Computed values

rev-vdW-DF2 on r²SCAN+rVV10 geometries run on single In atom on unsupported monolayer hexagonal BN with one B vacancy at 2% equibiaxial tensile strain (remark: the same calculation in r2SCAN+rVV10 missed its lab check) finished: energy of the lowest-energy site referenced to the adatom on the pristine sheet = -5.53 eV, transition-state energy of through-layer migration, adatom on the pristine layer as reference = -4.69 eV
RPBE-D3(0) on r²SCAN+rVV10 geometries run on one selenium atom on free-standing monolayer hexagonal BN with a four-atom pore made by removing one N and its three neighbours (remark: barely checked against measurements; bonds of the sheet break open) finished: energy of the deepest site relative to adsorption on the pristine sheet = -4.02 eV